Computed values

r2SCAN+U run on monoclinic Li2FeSiO4 [P21/c] finished: largest atomic magnetic moment = 3.33 μB, saturation magnetization = 0.00 T, energy gain of the FM state over the most stable alternative spin configuration = -5 meV per magnetic atom
DFT (r2SCAN) run on K2PtBi [Amm2] finished: theoretical E_gap = 0.0 eV
DFT (r2SCAN) run on Li4OsTaO7 [P1] finished: theoretical E_gap = 1.4 eV
DFT (PBE) run on LiTaIrAl [F-43m] finished: density = 11.56 g cm⁻³, E_hull (compound itself excluded from the hull) = -109 meV per atom, cohesive energy (E_coh) = 5.80 eV/atom